Calculated properties

the reaction SiH4* → SiH3* + H* on Ru(10-11)
functional: r²SCAN+rVV10//rev-vdW-DF2
remark: the same calculation in rev-vdW-DF2 missed its lab check; a stray imaginary mode, so a lower structure may lie near; it probably has a faster way to split; no saddle was found on the path; further bonds break past the saddle
energy of the highest point on the proposed path relative to the adsorbed reactant: 0.00 eV
energy of the highest point on the proposed path relative to the gas-phase reactant: -2.57 eV